First-principles data

Formula	Space group	Method	CIELAB lightness L*	CIE a*	b* (CIELAB color)	C*
Rh5Zn4Ga	P4/mmm, #123	r2SCAN	75	-1	-1	1